Calculated properties

PET-MAD-S 1.6 (machine-learned potential) run on scheelite-type SrMoO₄, +4.5% (100) biaxial strain finished: energy relative to the unstrained structure = 17.89 meV/atom, mean in-plane normal stress in the tension-positive convention = 4.160 GPa
PET-MAD-S 1.6 (machine-learned potential) run on ordered Sc₀.₅Al₀.₅N in P3m1, +1% (112̄0) biaxial strain finished: energy relative to the unstrained structure = 2.173 meV/atom, mean in-plane normal stress in the tension-positive convention = 2.785 GPa
SCAN run on AlN in P42/mnm, +3% uniaxial strain along [110], other dimensions held finished: energy relative to the unstrained structure = 10.58 meV/atom, uniaxial stress (+ tensile, − compressive) = 10.50 GPa
rVV10 run on 2H-WTe2 in P63/mmc, +0.8% biaxial strain in the (0001) plane finished: energy relative to the unstrained structure = 1.464 meV/atom, mean in-plane normal stress in the tension-positive convention = 1.092 GPa